Relaxed structures from a DFT study of a Ga dangling bond (backed by three N) near the interface of SiO2 on the polar faces of Al0.25Ga0.75N

They can include metastable forms and reference structures, such as a clean host or a free molecule. Learned potentials proposed many of the starting structures, and made any amorphous part.

A reaction's end (Al20Ga59H7N75O73SSi33, net moment 1 μB), relaxed in HSE06:
268
Lattice="11.4786 0 0 -0.4415 11.4701 0 0.8757 -0.6175 24.9292" pbc="T T T"
N 2.269 8.857 0.444
N 8.46 7.206 0.502
N 4.593 11.076 0.571
N 9.368 4.178 0.669
N 6.21 4.914 0.734
N 3.272 5.736 0.698
N 0.131 6.461 0.69
N 5.396 7.954 0.673
N 1.004 3.41 0.836
N 10.718 9.575 0.838
N 7.746 10.344 0.834
N 1.837 0.421 0.878
N 10.337 1.157 0.924
N 7.187 1.925 0.857
N 4.1 2.714 0.947
Ga 7.996 5.426 1.245
Ga 10.263 7.724 1.227
Ga 4.065 9.316 1.203
Ga 6.756 0.106 1.335
Ga 3.712 0.864 1.29
Ga 11.121 4.713 1.319
Ga 1.893 7.044 1.251
Ga 7.183 8.537 1.304
Al 1.014 10.073 1.277
Ga 8.972 2.415 1.393
Ga 2.757 3.994 1.407
Al 4.99 6.194 1.363
Al 9.451 10.873 1.417
Al 0.557 1.674 1.452
Ga 5.875 3.191 1.492
N 7.997 5.46 3.228
N 1.941 7.017 3.235
N 10.238 7.725 3.199
N 7.122 8.5 3.243
N 4.075 9.237 3.2
N 1.066 9.986 3.188
N 6.736 0.105 3.28
N 3.696 0.868 3.263
N 0.592 1.662 3.31
N 8.93 2.424 3.333
N 2.776 4.013 3.338
N 11.132 4.702 3.261
N 4.974 6.231 3.264
N 9.404 10.807 3.287
N 5.873 3.221 3.4
Ga 1.92 0.339 3.841
Ga 10.739 9.509 3.832
Ga 10.281 1.14 3.892
Ga 4.086 2.668 3.927
Ga 1 3.46 3.921
Ga 9.357 4.226 3.908
Al 6.284 4.986 3.913
Al 3.232 5.757 3.896
Ga 0.133 6.487 3.852
Ga 8.471 7.232 3.873
Al 5.389 8 3.852
Al 2.355 8.761 3.857
Ga 7.617 10.291 3.893
Ga 4.538 11.032 3.896
Ga 7.166 1.885 3.955
N 1.905 0.341 5.781
N 10.27 1.128 5.82
N 0.968 3.465 5.847
N 6.288 4.973 5.809
N 3.204 5.752 5.8
N 0.155 6.447 5.825
N 8.472 7.248 5.822
N 5.383 8.031 5.762
N 2.378 8.729 5.779
N 10.72 9.51 5.776
N 7.572 10.32 5.843
N 7.141 1.843 5.888
N 4.075 2.656 5.864
N 9.407 4.228 5.853
N 4.561 11.011 5.854
Ga 3.669 0.845 6.448
Ga 0.578 1.638 6.39
Ga 8.931 2.41 6.419
Al 11.15 4.694 6.44
Al 1.896 6.975 6.394
Ga 10.258 7.726 6.403
Al 4.114 9.262 6.428
Ga 1.018 10.021 6.375
Ga 9.376 10.798 6.394
Al 6.717 0.09 6.476
Ga 5.849 3.189 6.491
Ga 2.751 3.956 6.455
Ga 8.039 5.468 6.502
Ga 4.98 6.254 6.487
Ga 7.139 8.523 6.479
N 0.612 1.596 8.307
N 8.918 2.4 8.33
N 11.15 4.648 8.337
N 1.896 6.941 8.303
N 10.223 7.719 8.341
N 4.153 9.235 8.339
N 1.013 10.052 8.322
N 9.377 10.793 8.323
N 6.702 0.101 8.374
N 3.631 0.877 8.391
N 5.816 3.223 8.45
N 2.786 3.906 8.402
N 7.107 8.501 8.444
N 7.995 5.44 8.46
N 5.033 6.25 8.479
Ga 2.362 8.749 8.84
Al 1.885 0.354 8.892
Ga 10.288 1.141 8.882
Ga 0.085 6.451 8.905
Ga 10.688 9.506 8.903
Ga 7.167 1.895 9.014
Al 4.077 2.643 8.976
Ga 1.009 3.354 9.025
Ga 9.367 4.154 8.998
Ga 3.258 5.678 9.02
Ga 7.614 10.307 9.013
Al 6.28 4.949 9.129
Ga 8.461 7.242 9.079
Al 5.401 8.016 9.138
Ga 4.5 11.047 9.06
N 1.83 0.292 10.753
N 10.308 1.206 10.751
N 4.051 2.643 10.825
N 2.324 8.69 10.788
N 7.239 1.896 10.95
N 9.399 4.101 10.939
N 0.132 6.455 10.854
N 10.703 9.49 10.856
N 7.694 10.344 10.947
N 0.97 3.262 11.003
N 3.202 5.74 11.018
N 8.483 7.249 11.023
N 4.443 11.016 11.048
N 6.292 4.938 11.096
Al 1.862 6.96 11.143
N 5.351 8.083 11.106
Ga 1.006 9.989 11.147
Ga 11.185 4.637 11.394
Ga 9.507 10.906 11.392
Al 9.005 2.324 11.523
Ga 6.724 0.123 11.578
Ga 3.572 0.915 11.565
Al 0.544 1.409 11.616
Ga 5.811 3.073 11.571
Ga 8.13 5.423 11.627
Ga 2.758 3.873 11.661
Ga 10.269 7.744 11.661
Ga 7.208 8.595 11.711
Al 3.93 9.276 11.681
Ga 4.976 6.25 11.809
O 11.105 0.158 12.885
O 5.379 2.224 13.139
O 9.289 1.986 13.215
H 10.556 7.856 13.173
O 2.992 9.188 13.206
O 6.819 -0.152 13.337
O 11.491 5.147 13.293
O 8.851 5.387 13.315
S 2.287 1.366 13.447
O 7.5 8.922 13.494
H 1.923 0.095 13.694
O 5 6.232 13.653
H 0.735 4.689 13.753
Si 10.098 0.843 14.016
Si 7.293 10.35 14.222
Si 10.095 5.284 14.263
O 8.736 11.088 14.526
Si 5.43 2.485 14.71
Si 3.124 9.28 14.826
O 6.628 3.578 14.899
O 3.911 10.658 15.041
O 10.271 3.961 15.138
Si 4.403 6.473 15.128
O 11.011 1.487 15.206
O 3.992 3.079 15.168
O 3.074 5.505 15.31
O 10.255 6.553 15.253
O 3.925 7.993 15.329
O 1.309 3.493 15.53
O 6.488 10.268 15.632
O 5.771 1.24 15.687
O 1.777 9.348 15.747
Si 2.851 3.983 15.825
Si 5.595 -0.345 15.949
Si 11.281 2.944 15.872
O 8.029 5.511 16.032
Si 7.374 4.017 16.24
O 5.397 6.281 16.418
Si 9.118 6.679 16.399
O 8.683 8.238 16.536
O 10.916 9.676 16.691
O 8.421 2.903 16.75
Si 0.97 9.376 17.154
O 3.037 3.894 17.403
O 6.271 4.098 17.428
Si 9.469 9.401 17.365
O 10.896 2.938 17.454
O 4.725 10.768 17.456
O 8.57 10.723 17.619
Si 5.831 5.601 17.834
O 9.693 6.254 17.844
O 1.07 7.971 17.995
Si 9.37 2.88 18.066
O 1.473 10.563 18.171
O 7.145 6.174 18.637
Si 3.215 4.657 18.797
O 4.565 5.56 18.825
O 9.145 1.533 18.899
O 9.839 8.892 18.861
Si 5.403 -0.327 18.995
Si 8.526 0.047 18.968
O 8.948 4.117 19.035
O 1.947 5.625 18.998
Si 8.683 5.721 18.998
O 6.948 0.08 19.145
O 4.548 1.016 19.279
Si 1.479 7.129 19.334
Si 1.695 -0.36 19.698
O 2.079 1.194 19.928
O 3.338 3.47 19.86
O 4.541 9.835 19.878
O 2.741 7.873 20.004
O 11.198 10.857 20.103
Si 3.53 1.906 20.163
Si 9.967 9.825 20.181
O 8.657 10.748 20.277
O 9.104 6.399 20.387
O 11.73 6.928 20.393
Si 3.33 9.185 20.737
O 2.155 10.295 20.76
Si 10.322 7.138 21.148
O 10.114 8.73 21.337
O 4.186 1.947 21.635
O 5.777 -0.174 22.084
O 3.641 8.752 22.277
Si 5.185 1.2 22.636
O 10.186 6.522 22.672
O 6.15 8.667 23.144
O 5.361 4.274 23.184
O 1.576 7.318 23.224
O 11.475 4.276 23.277
O 2.75 4.73 23.326
O 10.179 1.938 23.369
O 6.37 1.992 23.408
O 8.763 4.125 23.361
O 7.405 6.294 23.392
O 1.532 0.894 23.508
O 4.662 6.66 23.535
Ga 5.992 10.404 23.505
O 8.177 -0.532 23.565
Si 2.684 8.406 23.56
O 8.719 8.365 23.553
O 10.309 10.38 23.631
Ga 7 3.763 23.72
Ga 1.179 5.584 23.666
Si 8.955 6.788 23.699
O 1.944 9.868 23.688
O 4.116 0.608 23.78
Si 10.188 3.482 23.782
Si 4.197 5.118 23.824
Si 6.143 7.267 23.825
Ga 11.26 0.62 23.875
Si 8.835 9.888 23.999
Si 2.678 -0.057 24.054
H 1.906 2.767 24.742
H 11.545 9.056 24.748
H 8.024 1.279 24.763
H 5.095 2.142 24.867
